HISS predicts that an O vacancy with added 2 H near the interface of amorphous SiO2 on amorphous InGaZnO4 (model 2) (1.7 Å into the amorphous SiO2 from interface 1) (remark: one site in one model; the passivant doesn't stay bonded at the defect; includes a wider rearrangement of the stack; an unsure charge correction; its depth differs with its charge; the same calculation in HSE06 missed its lab check) has an Et − Ev (+4/0), a-InGaZnO₄ of 2.85 eV.